Simulation summary

Rb2TiF5 (space group Immm), (010) surface, 12.6 Å film; r2SCAN+D3(BJ); DOS near EF (about ±0.2 eV) 0.142 states/eV per atom; near-EF spin polarization 100 %; maximum local spin moment 0.858 μ_B
MgZrPtPd (space group F-43m), Zn substituting for Mg, 1 in 8; r2SCAN+SOC; DOS near EF (about ±0.4 eV) 0.555 states/eV per atom
NiAs-type SnCu (space group P63/mmc), Ti substituting for Sn, 1 in 16; BEEF-vdW (remark: doubtful: the run may have ended in a false, metastable or unconverged electronic or spin state); net magnetic moment of the simulation cell (spin only) 0.002 μ_B; maximum local spin moment 0.000 μ_B
LaIr2B2C(100) (space group I4/mmm), 9.6 Å thick; r2SCAN+SOC; γ_surf 2.11 J m⁻²
Ti6ZnAs2 (space group P31m), V_As^{0} center, 54 atoms per supercell; r2SCAN meta-GGA; average outward displacement of the defect's nearest neighbors -0.065 angstrom; maximum host-atom displacement 0.392 angstrom
Sr2Ni2Sn2N (space group C2/m), (010) surface, 4.2 Å film; DFT (PBEsol); WF 3.13 eV
ScAu5 (space group C2/m); DFT (PBEsol); shortest interatomic distance 2.863 angstrom
Rb3RhClF5 (space group Cm); DFT (PBEsol) (remark: doubtful); electron effective mass m* 4.35 m_e
GeP (space group R-3m), sheet, 2 layers; rVV10; EA 4.99 eV
Ti5In6 (space group Immm); r2SCAN meta-GGA; DOS near EF (about ±0.4 eV) 0.750 states/eV per atom
Gd2AgZn(110) (space group P4/mmm), 5.1 Å thick; HISS; WF 3.33 eV
YAgSe2 (space group P-421m); HSE06 hybrid DFT (remark: doubtful: it includes the strain energy of another functional's geometry); ΔEf -1.45 eV atom⁻¹